| Compound | Space group | System | Theory | Remark | E_form [eV] |
|---|---|---|---|---|---|
| ordered SnSe0.25Te0.75 | P2/c | neutral Te-on-Se antisite defect, 32-atom cell, from the pure elements | mBEEF | doubtful: it includes the strain energy of another functional's geometry | 0.0 |
| Ca3STe2 | P-3m1 | neutral O in an interstitial position, 24-atom cell, from the pure elements | r2SCAN-L | doubtful: it includes the strain energy of another functional's geometry | -1.1 |
| BaPd2Bi3 | R-3m | neutral Bi interstitial, 24-atom cell, from the pure elements | DFT-PBEsol | - | 0.4 |
| TeSe2 | - | neutral Te vacancy in a sheet, 36-atom cell, Se-rich | DFT-PBEsol | doubtful | 3.3 |
| MoCuAl4 | I4/mmm | neutral Cu vacancy, 24-atom cell, from the pure elements | hybrid DFT (HSE06) | doubtful: it includes the strain energy of another functional's geometry | 1.2 |
| YScAgIn | F-43m | neutral In-on-Ag antisite, 32-atom cell, from the pure elements | DFT-PBEsol | - | -0.3 |
| ZrPd5Ag2 | I4/mmm | neutral Ag-on-Zr antisite, 32-atom cell, from the pure elements | DFT (r2SCAN) | - | 3.0 |
| SrPO3F | P21/c | neutral O interstitial, 24-atom cell, from the pure elements | TM | doubtful: it includes the strain energy of another functional's geometry | 1.9 |
| Ga2AlB5N8 | Pm | neutral vacancy on the N sublattice (site 5 of 8), 32-atom cell, from the pure elements | r2SCAN+D3(BJ)-ATM | doubtful: it includes the strain energy of another functional's geometry | 6.6 |
| iron zirconium arsenide FeZrAs2 | P4/nmm | neutral Zr-on-Fe antisite defect, 32-atom cell, from the pure elements | BEEF-vdW | doubtful: it includes the strain energy of another functional's geometry | 1.4 |
| aluminum niobium oxide AlNbO4 | P2/c | neutral vacancy on the Al sublattice, 48-atom cell, from the pure elements | DFT-PBEsol | - | 12.5 |
| YIrZn intermetallic | P31m | neutral Y-on-Ir antisite defect (next to 3 Y and 6 Zn), 27-atom cell, from the pure elements | TM | doubtful: it includes the strain energy of another functional's geometry | 2.7 |
| potassium lithium aluminum hydride K2LiAlH6 | Fm-3m | neutral vacancy on the Li sublattice, 40-atom cell, from the pure elements | mBEEF | - | 2.8 |
| Sn4AsSeS2 | P2/m | neutral As-on-Se antisite defect, 32-atom cell, from the pure elements | hybrid DFT (HSE06) | doubtful: it includes the strain energy of another functional's geometry | 0.8 |
| CoAl3 | P63/mmc | neutral Co vacancy, 32-atom cell, Al-rich | DFT-PBEsol | - | 1.4 |
| Ti2S3 | P-31c | neutral Ti vacancy (site 1 of 3), 40-atom cell, Ti-rich | hybrid DFT (HSE06) | doubtful: it includes the strain energy of another functional's geometry | 3.4 |